DFT results

Crystal	Space group	Theory	Formation energy [eV per atom]
HfTi₂V₆Mn₃	No. 71	PBEsol	-0.1